UBaSiO6(112) surface (space group P42/m, #84) by the study of adsorption in HSE06+D4 (starting from r²SCAN's structures) => hydrogen adsorption energy E_ads at the HSE06-D4 level -0.40 eV